Within r2SCAN+SOC, Al incorporated on the Ge sublattice (site 3 of 3) in strontium platinum copper germanide (Sr2PtCu3Ge4) (C222, No. 21) (on 1 of 12 sublattice sites) is found to have a density of states within about 0.4 eV of the Fermi level of 0.405 states/eV per atom. Au2In2SnBi (R3m) was studied in LDA, where its density of states within about 0.4 eV of the Fermi level equals 0.415 states/eV per atom. TaNb2Ir (P42/mmc) was studied in HSE, where its density of states within about 0.4 eV of the Fermi level equals 0.456 states/eV per atom. Within HISS, a neutral native In interstitial in ordered Hf4.5Ti0.5In (P4/mmm, No. 123) (24 atoms per supercell) is found to have a density of states within about 0.4 eV of the Fermi level of 0.649 states/eV per atom. TiRuNiPt intermetallic (Pmmm, No. 47) was studied in r²SCAN, where its density of states within about 0.4 eV of the Fermi level equals 0.859 states/eV per atom. Within MS-B86bl, W incorporated on the Si sublattice in CsCl-type ruthenium monosilicide (Pm-3m, No. 221) (on 1 of 16 sublattice sites) is found to have a density of states within about 0.4 eV of the Fermi level of 0.328 states/eV per atom. The neutral Ti vacancy in MgTiGa2 intermetallic (P4/mmm, No. 123) (32 atoms per supercell) was studied in r2SCAN-L, where its density of states within about 0.4 eV of the Fermi level equals 0.418 states/eV per atom. A neutral P vacancy in RbMnP (P4/nmm) (24-atom cell) was studied in HSE, where its density of states within about 0.4 eV of the Fermi level equals 0.402 states/eV per atom and its spin polarisation near the Fermi level equals 22.34 %. A neutral Zr vacancy in Hf2ZrIrAu2Al3 (Amm2) (36-atom cell) was studied in GGA-PBEsol, where its density of states within about 0.4 eV of the Fermi level equals 0.590 states/eV per atom. PbO2 (Pnma) was studied in SCAN, where its density of states within about 0.4 eV of the Fermi level equals 0.544 states/eV per atom. A neutral Ti vacancy (site 1 of 5) in Ti12PtIn3 (P4/mmm) (32-atom cell) was studied in GGA-PBEsol, where its density of states within about 0.4 eV of the Fermi level equals 1.320 states/eV per atom. Within HSE, Ni incorporated on the Pd sublattice in HfPdCuIn intermetallic (F-43m, No. 216) (on 1 of 8 sublattice sites) is found to have a density of states within about 0.4 eV of the Fermi level of 0.291 states/eV per atom. Within r²SCAN, Ti2CoCu3Al2 (Pm) is found to have a density of states within about 0.4 eV of the Fermi level of 0.644 states/eV per atom. manganese iron cobalt boride (Mn2FeCo5B4) (Cm, No. 8) was studied in optPBE-vdW, where its density of states within about 0.4 eV of the Fermi level equals 0.927 states/eV per atom, its spin polarisation near the Fermi level equals -15.98 % and its largest spin moment on one atom equals 1.975 μB. Within GGA-PBEsol, Ta6CoSn2 (P31m) is found to have a density of states within about 0.4 eV of the Fermi level of 0.662 states/eV per atom. The neutral Al vacancy (site 1 of 6) in Ru4IrNiAl6 intermetallic (P4mm, No. 99) (48 atoms per supercell) was studied in r²SCAN, where its density of states within about 0.4 eV of the Fermi level equals 0.577 states/eV per atom. Within r²SCAN, Sb substituting for Bi (next to 6 Hf) in Hf3TiBi2P2 (P3m1) (1 in 8) is found to have a density of states within about 0.4 eV of the Fermi level of 0.328 states/eV per atom. Within HSE, Ti incorporated on the Ta sublattice (site 2 of 2) in hafnium tantalum niobium carbide (HfTaNbC3) (P4mm, No. 99) (on 1 of 8 sublattice sites) is found to have a density of states within about 0.4 eV of the Fermi level of 0.242 states/eV per atom. Within HISS, SrGaBi intermetallic (Pnma, No. 62) is found to have a density of states within about 0.4 eV of the Fermi level of 0.115 states/eV per atom. Within r²SCAN, Au incorporated on the Co sublattice in cobalt palladium silicide (CoPd3Si4) (Pm, No. 6) (on 1 of 4 sublattice sites) is found to have a density of states within about 0.4 eV of the Fermi level of 0.267 states/eV per atom. Nb6PtAl intermetallic (Pm-3, No. 200) was studied in HSE, where its density of states within about 0.4 eV of the Fermi level equals 0.997 states/eV per atom. Within SOGGA11, ordered Hf0.5Zr0.5TiAs (I4mm, No. 107) is found to have a density of states within about 0.4 eV of the Fermi level of 0.583 states/eV per atom. Within GGA-PBEsol, the neutral Mg vacancy in magnesium lanthanum oxide (MgLa3O) (Pm-3m, No. 221) (40 atoms per supercell) is found to have a density of states within about 0.4 eV of the Fermi level of 0.917 states/eV per atom. Sr2Ag5Zn5 intermetallic (Pmmm, No. 47) was studied in GGA-PBEsol, where its density of states within about 0.4 eV of the Fermi level equals 0.435 states/eV per atom. Within HSE, S incorporated on the N sublattice in MoTi4C4N (R-3m, No. 166) (on 1 of 4 sublattice sites) is found to have a density of states within about 0.4 eV of the Fermi level of 0.285 states/eV per atom. Within GGA-PBEsol, Au incorporated on the Ag sublattice (site 1 of 4) in Ag4Cu3Al intermetallic (R3m, No. 160) (on 1 of 16 sublattice sites) is found to have a density of states within about 0.4 eV of the Fermi level of 0.285 states/eV per atom. Within WC, a neutral Ni-on-In antisite (next to 6 In, 2 Ni and 6 Rh) in Rh5NiIn6 (P2/m) (24-atom cell) is found to have a density of states within about 0.4 eV of the Fermi level of 0.560 states/eV per atom. Ga incorporated on the Al sublattice (next to 6 Al, 2 Ir and 5 Pd) in IrPd3Al4 intermetallic (R3, No. 146) (on 1 of 16 sublattice sites) was studied in r²SCAN, where its density of states within about 0.4 eV of the Fermi level equals 0.368 states/eV per atom. Within GGA-PBEsol, neutral C in an interstitial position in NbWAl6 intermetallic (C2/m, No. 12) (24 atoms per supercell) is found to have a density of states within about 0.4 eV of the Fermi level of 0.379 states/eV per atom. Fe7GaN2 (Fm-3m) was studied in r²SCAN, where its density of states within about 0.4 eV of the Fermi level equals 0.691 states/eV per atom, its spin polarisation near the Fermi level equals -66.20 % and its largest spin moment on one atom equals 3.088 μB. Within r2SCAN+SOC, C incorporated on the S sublattice in Y8BTe4S3 (R-3m, No. 166) (on 1 of 6 sublattice sites) is found to have a density of states within about 0.4 eV of the Fermi level of 0.321 states/eV per atom. Within optB88-vdW, Nb3VMo2Si2 (Pmm2) is found to have a density of states within about 0.4 eV of the Fermi level of 0.742 states/eV per atom.